Computed values

We ran r2SCAN meta-GGA on MgTiIrGa (F-43m) and found that its compression modulus is 163 GPa.

We ran LDA (VWN) on Nb5Mo (Cmmm) (-3.6% [010] uniaxial strain, lateral dimensions fixed) and found that its electronic DOS in a window of about ±0.2 eV centered on the Fermi energy is 1.171 states/eV per atom.

We ran DFT (PBEsol) on CdPt5P (P4/mmm) (remark: without LO-TO splitting) and found that its highest-frequency Γ mode without LO–TO splitting is 336 cm^-1.

When MnRh2Sb (Fm-3m) (using the MnCo2Sb cell parameters) is calculated with DFT (PBEsol), the magnetization M is 1.07 μB/atom.

When In4AlPAs4 (I-4m2) is calculated with r2SCAN meta-GGA, the density is 5.079 g/cm^3, the average distance from each atom to its closest neighbor is 2.569 angstrom, the a is 4.227 angstrom, the c-axis length is 29.89 angstrom and the average As-site bond length (4 nearest neighbors) is 2.595 angstrom.

When BePbZn2S4 (I-42m) (using the BeHgZn2S4 cell parameters) is calculated with B3LYP+SOC (remark: without LO-TO splitting), the highest-frequency Γ mode without LO–TO splitting is 530 cm^-1.

We ran HLE17 on In4AlP3Sb2 (Imm2) (at 8 GPa) and found that its calculated electronic band gap is 0.76 eV.

When Hf2Ti2O (P-3m1) is calculated with HSE06 hybrid DFT, the lowest optical phonon frequency at Γ (imaginary shown as negative) is 78.56 cm^-1.

We ran HSE06 hybrid DFT on CrO (P4_2/mmc) (remark: not the ground state) and found that its calculated electronic band gap is 0.00 eV.

We ran DD-PBE0 on PbSn4O9 (C2) and found that its calculated electronic band gap is 4.46 eV.

We ran DFT (PBEsol) on Ca2AgAl7 (P-4m2) (using the La2AgAl7 cell parameters) and found that its calculated electronic band gap is 0.00 eV.

When PdCuMg2 (P4/mmm) is calculated with DFT (PBEsol) (remark: doubtful), the electronic DOS in a window of about ±0.2 eV centered on the Fermi energy is 0.303 states/eV per atom and the avg. Fermi velocity v_F is 9.326 10⁵ m/s.

We ran DFT (PBEsol) on Mg6GeO8 (Fm-3m) (at 3 gigapascals) (remark: without LO-TO splitting) and found that its highest-frequency Γ mode without LO–TO splitting is 609 cm^-1.

We ran HSE06 hybrid DFT on Co2Al2Si (P-3m1) and found that its atomic volume is 12.5 Å^3/atom.

We ran DFT (PBEsol) on RbZnGaBr6 (P312) and found that its lowest optical phonon frequency at Γ (imaginary shown as negative) is 46.49 cm^-1, its one-third of the trace of the high-frequency dielectric tensor is 3.478, its isotropically averaged refractive index n(λ → ∞) is 1.865 and its birefringence n_∥ − n_⊥ relative to the optic axis is -0.233.

We ran DFT (PBEsol) on V4CrW (P2/m) and found that its density is 9.306 g/cm^3, its average distance from each atom to its closest neighbor is 2.540 angstrom, its average nearest-neighbor distance around Cr (CN = 14) is 2.744 angstrom and its average nearest-neighbor distance around W (CN = 14) is 2.746 angstrom.